Calculated properties

Compound & Symmetry & System & Method & Remark & Result \\
\hline
ZrHgS2 & R-3m & neutral Hg-on-Zr antisite, 28-atom cell, from the pure elements & DFT-HSE06 & doubtful: it includes the strain energy of another functional's geometry & defect formation energy 5.13 eV \\
CaRu₂BGe₂ & P4/mmm, No. 123 & Ru-site Fe, 1 in 8 & r2SCAN-L & - & density of states within about 0.4 eV of the Fermi level 0.400 states/eV per atom \\